reaction Mo(PhEt)2* → Mo(PhEt)* + PhEt* on Mo(110) precovered with 0.6 PhEt per nm², 1.75 nm² cell, PhEt: ethylbenzene; RPBE//rev-vdW-DF2 (remark: the path may rise further; only an estimate, as no saddle converged; the reactant is unbound in this method, so this means little); energy barrier for the surface reaction from the adsorbed initial state: 1.25 eV
reaction Ir(MeCp)(chd)* → Ir(chd)* + (MeCp)* on Ir(211) precovered with 5.5 H per nm², 1.82 nm² cell, chd: 1,3-cyclohexadiene; optB88-vdW//rev-vdW-DF2 (remark: the same calculation in rev-vdW-DF2 missed its lab check on clean surfaces' barriers; an adsorbate's ring lies on the surface, and has nearly left its metal); energy barrier for the surface reaction from the adsorbed initial state: 0.23 eV
reaction Mo(C6H6)2* → Mo(cyclo[CCHCHCHCHCH])(C6H6)* + H* on Si-terminated tetragonal MoSi2(112) precovered with 4.8 H per nm², 1.65 nm² of surface per periodic cell; r²SCAN+rVV10//rev-vdW-DF2 (remark: the same calculation in rev-vdW-DF2 missed its lab check on clean surfaces' barriers; the surface itself rearranges); energy barrier for the surface reaction from the adsorbed initial state: 1.33 eV
AlH$_{2}$(N(CH$_{3}$)$_{3}$)* → AlH(N(CH$_{3}$)$_{3}$)* + H* on Pt(111); RPBE//rev-vdW-DF2 (remark: a pose with a barely broken bond is lower; the path may rise further; only an estimate, as no saddle converged); energy barrier for the surface reaction from the adsorbed initial state: 0.23 eV
reaction Ru(cymene)(chd)* → Ru(cyclo[CH2CHCHCHCHCH])(cymene)* + H* on Ru(0001) precovered with 5.7 CO per nm², 1.59 nm² cell, chd: 1,3-cyclohexadiene, cymene: p-cymene; RPBE//rev-vdW-DF2 (remark: the reactant is unbound in this method, so this means little); energy barrier for the surface reaction from the adsorbed initial state: 0.33 eV
Ru(C$_{2}$H$_{5}$)F$_{4}$(ads) → Ru(C$_{2}$H$_{4}$)F$_{4}$(ads) + H(ads) on RuAl(110) with mixed Al/Ru termination; rev-vdW-DF2 (remark: this method missed its lab check); energy barrier for the surface reaction from the adsorbed initial state: 1.05 eV
the reaction SiBr3N(CH3)2* → SiBr2N(CH3)2* + Br* on Si-terminated ZrSi2(021) (axes c < a < b); rev-vdW-DF2 (remark: this method missed its lab check); energy barrier for the surface reaction from the adsorbed initial state: 0.20 eV; E$_{TS}$ − E(gas-phase reactant): -0.57 eV
elementary step CH$_{3}$OH* ⟶ CH$_{2}$OH* + H* on a Rh(211) surface precovered with hexafluoroacetylacetonate at 1.7 nm⁻², 1.78 nm² cell, hfac: hexafluoroacetylacetonate; rev-vdW-DF2 (remark: this method missed its lab check on clean surfaces' barriers; the layer has a lower arrangement that the search missed; the layer rearranges into a higher form than its reference, and a lower one may exist; the search may have missed a lower arrangement of the layer); energy barrier for the surface reaction from the adsorbed initial state: 0.56 eV; transition-state energy relative to the separately adsorbed products: 0.64 eV
reaction Rh(CH2CHCH2)(CO)2* → Rh(CH2CHCH2)(CO)* + CO* on Si-terminated MnP-type RhSi(011) (axes b < a < c) precovered with 3.8 CH2CHCH2 per nm², 1.58 nm² of surface per periodic cell; RPBE//rev-vdW-DF2 (remark: the layer has a lower arrangement that the search missed; the layer rearranges into a higher form than its reference, and a lower one may exist; the reactant is unbound in this method, so this means little); energy barrier for the surface reaction from the adsorbed initial state: 0.24 eV
decomposition of HfNBr* into HfBr* and N* over Hf/N-terminated HfN(100); RPBE//rev-vdW-DF2; energy barrier for the surface reaction from the adsorbed initial state: 3.35 eV
splitting of surface-bound Ta(CH$_{3}$O)$_{2}$(NH$_{2}$) into surface-bound Ta(CH$_{3}$O)$_{2}$ and NH$_{2}$ on the nitrogen-terminated (10$\bar{1}$1) face of the epsilon phase of TaN; RPBE//rev-vdW-DF2; energy barrier for the surface reaction from the adsorbed initial state: 0.52 eV
reaction AlH(Cp)* → AlH* + (Cp)* on Al/Cu-terminated η2-CuAl(001) (axes b < c < a); optB88-vdW//rev-vdW-DF2 (remark: the same calculation in rev-vdW-DF2 missed its lab check); energy barrier for the surface reaction from the adsorbed initial state: 0.30 eV
C$_{2}$H$_{6}$* → 2 CH$_{3}$* on Si-terminated Mo$_{5}$Si$_{3}$(110); r²SCAN+rVV10//rev-vdW-DF2 (remark: the same calculation in rev-vdW-DF2 missed its lab check); energy barrier for the surface reaction from the adsorbed initial state: 2.53 eV; E$_{TS}$ − E(gas-phase reactant): 2.27 eV
reaction H$_{2}$* → 2 H* on Al-terminated Al$_{3}$Ti(110) precovered with 11.4 Cl per nm², 1.4 nm² of surface per periodic cell; optB88-vdW//rev-vdW-DF2 (remark: the same calculation in rev-vdW-DF2 missed its lab check on clean surfaces' barriers; the surface itself rearranges; an adsorbed state may be short-lived; the layer has a lower arrangement that the search missed; the barrier may be far too high, as the path may not begin at the reactant's lowest pose; may include a further rebuilding of the surface; a lower path may have been missed; DFT didn't follow the whole path); energy barrier for the surface reaction from the adsorbed initial state: 0.87 eV
transfer of one chlorine atom from SiH$_{3}$Cl* to the surface, leaving SiH$_{3}$*, on CoSi(100) (Co/Si-terminated, 3.4 preadsorbed CO/nm²), 1.17 nm² of surface per periodic cell; rev-vdW-DF2 (remark: this method missed its lab check on clean surfaces' barriers; it may split as it lands; the barrier may be too high, as the path starts above the reactants' lowest state); energy barrier for the surface reaction from the adsorbed initial state: 0.49 eV
the reaction Si2H6* → 2 SiH3* on Si-terminated tetragonal WSi2(112) precovered with 4.8 CH3 per nm², 1.24 nm² cell; RPBE//rev-vdW-DF2 (remark: the barrier may be too high, as the path starts above the reactants' lowest state; the layer rearranges into a higher form than its reference, and a lower one may exist; the reactant is unbound in this method, so this means little); energy barrier for the surface reaction from the adsorbed initial state: 2.68 eV